First-principles data

Ti2CrN3 [Immm], (001) surface, 17.5 Å film
functional: GGA-PBEsol
net moment: 0.34 μB per atom

As₂Ga₃P [No. 119], (100) surface plane, thickness t = 5.9 Å
functional: PBEsol+D3
ionization potential: 5.07 eV

Hf-Pd-Al compound HfPdAl [No. 216], (110) surface plane, thickness t = 4.3 Å
functional: GGA-PBEsol
mean distance to the nearest neighbour: 2.543 Å
distance between the film's outermost nuclei: 2.089 Å
shortest distance between two atoms: 2.517 Å

SnSi7 [P-43m], neutral Si vacancy (next to 3 Si and 1 Sn), 32-atom cell, Si-rich
functional: DFT-LDA
defect formation energy: 2.52 eV

C₅Si₄Sn [No. 160]
functional: DFT-LDA
calculated widest gap near the Fermi level: 0.919 eV
calculated gap between filled and empty levels: 0.919 eV

Ge₂SiSn [No. 156], As replacing Ge (next to 4 Si), site fraction 1/16
functional: GGA-PBE
lattice constant a: 4.186 Å
lattice constant c: 13.64 Å
mean distance from the doped site to its 4 nearest neighbours: 2.542 Å
change in volume per atom: 0.267 %

Ta2O5 [Cmmm], (110) surface, 7.4 Å film
functional: optB88-vdW
surface energy: 0.86 J/m²

zirconium niobium carbide ZrNb₃C₄ [No. 166], neutral Nb vacancy (site 2 of 2), pure-element reservoirs, 32-atom supercell
functional: GGA-PBEsol
defect formation energy: 5.44 eV

moganite (SiO2) [C2/c], (001) surface, 10.3 Å film
functional: r2SCAN meta-GGA
ionization potential: 6.99 eV
measured: SiO2 (amorphous): ionisation energy 9.4 eV

Pb₅SSe₂Te₂ [No. 160], (112̄0) surface plane, thickness t = 6.6 Å
functional: GGA-PBEsol
mean distance to the nearest neighbour: 2.798 Å
distance between the film's outermost nuclei: 4.620 Å
shortest distance between two atoms: 2.531 Å

W-Mo compound WMo₃ [No. 123]
functional: GGA-PBE
lattice constant a: 3.166 Å
lattice constant c: 6.334 Å
density: 12.34 g/cm³
mean distance to the nearest neighbour: 2.741 Å
shortest distance between two atoms: 2.740 Å

In₄PSb₃ [No. 38]
functional: r2SCAN meta-GGA
lattice constant a: 4.517 Å
lattice constant b: 9.053 Å
lattice constant c: 12.81 Å
density: 5.426 g/cm³
mean distance to the nearest neighbour: 2.706 Å
mean distance from P to its 4 nearest neighbours: 2.646 Å